First-principles data

According to DFT-r2SCAN, vacancy-mediated Zn diffusion in WC (P-6m2, hexagonal) (occupying the W lattice site, associated with a missing W atom) has a Bader charge of Zn (at the transition state) of 0.86 e, a magnetic moment of Zn (at the transition state) of 0 μB, a relaxation volume (at the transition state) of 0.9 Å³, a shortest Zn-C distance (at the transition state) of 2.27 Å and a shortest Zn-W distance (at the transition state) of 2.81 Å.